Computed values

- orthorhombic PbBaO₃, neutral Xe at an interstitial site, calculated in a cell of 30 atoms: hybrid DFT (HSE06) calculated ε(lowest unoccupied) − ε(highest occupied) 0.530 eV
- scheelite-type MoBaO₄, substitutional Mn on the Mo site, substitution level 1/4: GW (G₀W₀@HSE06) calculated ε(lowest unoccupied) − ε(highest occupied) 3.233 eV
- SnTl₂MgS₄ in I4̄2m, substitutional Sb on the Sn site, substitution level 1/4: DD-PBE0 calculated ε(lowest unoccupied) − ε(highest occupied) 0.727 eV, net spin magnetisation per cell 1 μ_B, largest on-site spin moment 0.155 μ_B
- Ca3Ag3As2Sb in P31m, neutral Ca vacancy, 27-atom cell: hybrid DFT (HSE06) calculated ε(lowest unoccupied) − ε(highest occupied) 0.000 eV
- Sn₃Ge₄S₃Se₄ in Cm: DFT (PBEsol) calculated ε(lowest unoccupied) − ε(highest occupied) 0.058 eV
- Bi₃Te₂Se in P3̄m1, neutral Te-on-Se antisite defect, calculated in a cell of 36 atoms: DFT (LDA) calculated ε(lowest unoccupied) − ε(highest occupied) 0.000 eV
- CrKS₂ in R3m, substitutional Sn on the Cr site, substitution level 1/7: DFT (PBEsol) calculated ε(lowest unoccupied) − ε(highest occupied) 0.688 eV
- Pt₂SnSSe₅ in P3m1, neutral vacancy on the Se sublattice (site 2 of 5), calculated in a cell of 36 atoms: r2SCAN+rVV10 calculated ε(lowest unoccupied) − ε(highest occupied) 0.156 eV
- Al₃Ga₅P₅As₃ in Pm, neutral Ga-on-As antisite defect (site 1 of 3), calculated in a cell of 32 atoms: DFT (LDA) calculated ε(lowest unoccupied) − ε(highest occupied) 0.000 eV
- CuAg₂PSe₄ in I4̄, substitutional As on the P site, substitution level 1/5: PBEsol+U calculated ε(lowest unoccupied) − ε(highest occupied) 0.171 eV
- Ga₃In₅As₈ in P3m1: DFT (LDA) calculated ε(lowest unoccupied) − ε(highest occupied) 0.000 eV
- MoW₂Se₂Te₄ in P6̄m2, neutral W self-interstitial, calculated in a cell of 36 atoms: HISS (remark: doubtful: the moment doesn't fit the electron count, so bands are partly filled on this k-mesh) calculated ε(lowest unoccupied) − ε(highest occupied) 0.000 eV, net spin magnetisation per cell 1 μ_B, largest on-site spin moment 0.829 μ_B
- In3Al5N8 in Cm, neutral In vacancy (site 3 of 3), 48-atom cell: hybrid DFT (HSE06) calculated ε(lowest unoccupied) − ε(highest occupied) 1.081 eV, net spin magnetisation per cell 3 μ_B, largest on-site spin moment 0.622 μ_B
- SnGe6Si in I-4, Pb substituting for Ge (site 2 of 3), 1 in 24: DFT (PBEsol) calculated ε(lowest unoccupied) − ε(highest occupied) 0.000 eV
- TlLiSSe in I2₁2₁2₁, substitutional Zn on the Li site, 25% Zn doping: hybrid DFT (HSE06) calculated ε(lowest unoccupied) − ε(highest occupied) 0.000 eV
- Sr3VSi2O8 in P-3m1, neutral Si vacancy, 42-atom cell: hybrid DFT (HSE06) calculated ε(lowest unoccupied) − ε(highest occupied) 0.290 eV, net spin magnetisation per cell 5 μ_B, largest on-site spin moment 1.299 μ_B
- SnAu₄Sr in F4̄3m, neutral Au-on-Sn antisite defect, calculated in a cell of 24 atoms: DFT (PBEsol) calculated ε(lowest unoccupied) − ε(highest occupied) 0.000 eV
- orthorhombic CaTiO3 in Pnma, V substituting for Ti, 1 in 8: hybrid DFT (HSE06) calculated ε(lowest unoccupied) − ε(highest occupied) 2.538 eV, net spin magnetisation per cell 1 μ_B, largest on-site spin moment 0.830 μ_B
- CuAu-ordered InCuS₂ in P4̄m2, substitutional Ir on the In site, substitution level 1/8: DFT (PBEsol) (remark: doubtful: the moment doesn't fit the electron count, so bands are partly filled on this k-mesh) calculated ε(lowest unoccupied) − ε(highest occupied) 0.000 eV
- Ga₃In₃As₄Sb₂ in Pm: HSEsol calculated ε(lowest unoccupied) − ε(highest occupied) 0.025 eV
- Ga₆PAs₄Sb in Cm, neutral P-on-As antisite defect (site 2 of 4), calculated in a cell of 36 atoms: DFT (PBEsol) calculated ε(lowest unoccupied) − ε(highest occupied) 0.084 eV
- Sb₄Te₂Se in C2/m, neutral vacancy on the Sb sublattice (site 4 of 4), calculated in a cell of 42 atoms: N12 calculated ε(lowest unoccupied) − ε(highest occupied) 0.000 eV
- tetradymite Bi₂Te₂S, substitutional Se on the Te site, substitution level 1/14: rVV10 calculated ε(lowest unoccupied) − ε(highest occupied) 0.152 eV
- mcbirneyite (V₂Cu₃O₈), substitutional Ag on the Cu site (5-fold site), substitution level 1/6: hybrid DFT (HSE06) calculated ε(lowest unoccupied) − ε(highest occupied) 1.941 eV, net spin magnetisation per cell 4 μ_B, largest on-site spin moment 0.751 μ_B